First-principles data

compound  space group  case  observed  theory  result
Cs$_2$Al$_2$SO$_3$  R$\bar{3}$m, No. 166  +1.5% biaxial strain in (0001), no Poisson relaxation  -  DFT (LDA)  theoretical band gap 2.97 eV
In$_6$AlAs$_4$Sb$_3$  R3m, No. 160  +2% biaxial strain in (0001), no Poisson relaxation  -  DFT-PBE  energy relative to the unstrained cell 8.080 meV/atom; mean in-plane stress, positive in tension 1.957 GPa
YNbO$_4$  P$\bar{4}$m2, No. 115  external pressure of 6 GPa  YNbO4 (C2/c) at ambient pressure: band gap = 4.1 eV  GW (G0W0 from PBE)  theoretical smallest direct gap 3.162 eV
Sn$_3$HfF$_{10}$  Pmmm, No. 47  external pressure of 6 GPa  -  DFT-PBE  volume 13.1 Å³/atom